Formula; Space group; Method; Remark; K/μ; Compressional wave velocity [km s⁻¹]; vt [km s⁻¹]; Average sound velocity [km s⁻¹]; Characteristic Debye temperature Θ [K]; κ_min [W/mK]
CuGaMo2O8; C2/c, no. 15; DFT (r2SCAN); -; 2.82; 6.43; 3.15; 3.54; 480; 1.5
monoclinic TbO(OH); -; DFT (r2SCAN); -; 1.99; 5.26; 2.89; 3.22; 428; 1.2
LiNdGe; P-62m, no. 189; DFT (r2SCAN); metallic, and in good metals electrons carry most of the heat; 1.38; 4.55; 2.76; 3.05; 322; 0.70
Sc2NbNi9; P4/mmm, no. 123; DFT (r2SCAN); metallic, and in good metals electrons carry most of the heat; 2.03; 6.11; 3.33; 3.71; 480; 1.3
MgAu4Zn5; C2/m, no. 12; DFT (r2SCAN); metallic, and in good metals electrons carry most of the heat; 4.82; 3.42; 1.38; 1.56; 185; 0.54
Co2FeGeO6; R3, no. 146; r²SCAN+U; -; 2.24; 7.65; 4.05; 4.52; 633; 1.9
GeSb2Se4; R-3m, no. 166; r²SCAN+rVV10; -; 1.54; 3.58; 2.11; 2.34; 236; 0.50
BaBe13; Fm-3c; DFT (r2SCAN); metallic, and in good metals electrons carry most of the heat; 0.90; 8.86; 5.93; 6.48; 875; 2.4
GaGeMoO6; P42nm, no. 102; r²SCAN+U; -; 1.89; 8.31; 4.63; 5.15; 709; 2.1
AgW(PO4)2; C2/m, no. 12; r²SCAN+U; -; 1.56; 4.01; 2.35; 2.61; 320; 0.82
La4N2TeSe2; C2/m, no. 12; r²SCAN+rVV10; -; 1.72; 3.68; 2.11; 2.34; 229; 0.47
C18H32CdN6O8; C2, no. 5; r²SCAN+rVV10; -; 2.79; 3.61; 1.78; 2.00; 284; 0.91
La2Y2CBi2; I4/mmm; r²SCAN+rVV10; metallic, and in good metals electrons carry most of the heat; 2.19; 3.79; 2.02; 2.25; 220; 0.47
PtO2N2; R-3m, no. 166; r²SCAN+rVV10; -; 2.09; 3.49; 1.88; 2.10; 264; 0.72
ScTaFeCo; P4mm, no. 99; DFT (r2SCAN); metallic, and in good metals electrons carry most of the heat; 1.90; 5.06; 2.81; 3.13; 377; 0.97
Sc5SnSe4; I4/m; DFT (r2SCAN); metallic, and in good metals electrons carry most of the heat; 1.71; 5.29; 3.03; 3.37; 361; 0.82
V4SnC2S; P-6m2; DFT (r2SCAN); metallic, and in good metals electrons carry most of the heat; 1.76; 6.72; 3.82; 4.25; 547; 1.5
HfTi2TaN4; P2/m, no. 10; DFT (r2SCAN); metallic, and in good metals electrons carry most of the heat; 1.68; 7.18; 4.13; 4.59; 627; 1.8
NiIrS4; P21/c, no. 14; DFT (r2SCAN); -; 1.43; 5.89; 3.54; 3.92; 468; 1.2
CuFeSe2; P-42m, no. 111; DFT (r2SCAN); -; 1.91; 3.52; 1.96; 2.18; 236; 0.55
Ba2ZnN2; I4/mmm, no. 139; DFT (r2SCAN); -; 2.35; 4.10; 2.14; 2.39; 252; 0.58
Sr2Mg3In2; C2/m, no. 12; DFT (r2SCAN); metallic, and in good metals electrons carry most of the heat; 1.78; 3.88; 2.20; 2.45; 235; 0.48
Mg2V2O7; C2/c; DFT (r2SCAN); -; 1.69; 5.97; 3.43; 3.81; 479; 1.3
KInBr4; Pnna; r²SCAN+rVV10; -; 2.27; 2.40; 1.27; 1.41; 129; 0.26